Crystal & Case & Method & Remark & Conduction band minimum below the vacuum level [eV] \\
\hline
GeSb2Se4 & two-dimensional crystal & DFT (LDA) & doubtful & 5.11 \\